Q: What does PET-OMAD-S (machine-learned potential) give for TiV3 (Cmcm)?
A: The lowest zone-center optical phonon frequency (negative if imaginary) is 123.2 cm-1.

Task: estimate the LDA result for the (001) surface plane of tetragonal Ru$_{4}$ScSn$_{6}$ (I-42m, #121) (14.6 Å thin film).
Answer: vacuum work function 4.66 eV

Q: What does r2SCAN give for a neutral Sn-on-Pt antisite (next to 3 Lu and 6 Sn) in LuPtSn (P31m) (27-atom cell, from the pure elements)?
A: The defect formation enthalpy ΔH$_{f}$ is 3.33 eV.

Q: What does HSE06 give for Mg4ZnS3Se2 (Cm)?
A: The volume is 23.5 Å³ per atom.